Simulation summary

We ran r2SCAN+SOC on CsPbAs in R3m, no. 160 and found that its spin splitting of the valence band is 140 meV, its conduction-band spin splitting is 340 meV and its conduction-band spin-splitting coefficient α is 2.2 eV Å.
When Cs4LaAc3Se8 in R-3m is calculated with r2SCAN+rVV10, the mean Bader effective charge QB of Cs is 0.78 e, the mean Bader effective charge QB of La is 1.88 e, the mean Bader effective charge QB of Ac is 2.01 e and the mean Bader effective charge QB of Se is -1.38 e.
We ran r²SCAN on BaZr(BO3)2 in R-3c, no. 167 and found that its average Bader volume per Ba atom is 24.6 Å3, its average Bader volume per Zr atom is 10.0 Å3, its average Bader volume per B atom is 1.6 Å3 and its average Bader volume per O atom is 15.6 Å3.
We ran r²SCAN on Fe3NiRh2 in Cmmm and found that its formation energy per atom is -0.12 eV atom⁻¹.
When Sc4GeAs3 in Pm-3m is calculated with r²SCAN, the 4s orbital population per As atom (occupied states) is 1.6, the barycentre of the filled part of the As 4s band referenced to the Fermi energy is -10.38 eV, the 4p orbital population per As atom (occupied states) is 4.0 and the barycentre of the filled part of the As 4p band referenced to the Fermi energy is -2.28 eV.
When Pd7AuAs2 in I4/mmm, no. 139 is calculated with r²SCAN, the reflectance at 450 nm is 51 %, the reflectance at 550 nm is 50 %, the reflectance at 633 nm is 55 % and the reflectance at 650 nm is 56 %.
We ran r²SCAN on CaPd2Al9 in I41/amd, no. 141 and found that its mean Bader effective charge QB of Ca is 1.37 e, its mean Bader effective charge QB of Pd is -3.10 e and its mean Bader effective charge QB of Al is 0.54 e.
We ran r²SCAN on RbLiPu2S4 in Cmcm, no. 63 and found that its valence band edge splitting ΔEv between spin channels is 1.79 eV and its energy separation between the spin-up and spin-down conduction band minima is 0.94 eV.
We ran r2SCAN+rVV10 on Cs4BaU3S12 in Im-3m and found that its average Bader volume per Cs atom is 36.6 Å3, its average Bader volume per Ba atom is 24.4 Å3, its average Bader volume per U atom is 17.8 Å3 and its average Bader volume per S atom is 31.7 Å3.
We ran HSE on ScInGe in Cmcm and found that its calculated Eg is 0.00 eV.
We ran r²SCAN on Ca5LaIn3 in P63/mcm, no. 193 and found that its atomic volume is 32.1 Å3/atom.
When Ti6P2N in C2/m, no. 12 is calculated with r²SCAN, the average Bader volume per Ti atom is 11.9 Å3, the average Bader volume per P atom is 20.7 Å3 and the average Bader volume per N atom is 11.5 Å3.